DFT results

According to rev-vdW-DF2, a single N-for-Mo substitution 4.6 Å deep in the Mo/Si-terminated (110) slab of tetragonal MoSi2 (N moves off-site on relaxation) (remark: this method missed its lab check on pure metals) has an energy change on replacing one molybdenum atom with nitrogen drawn from gaseous NH3 less 3/2 H2, the removed atom going to solid molybdenum of 4.86 eV.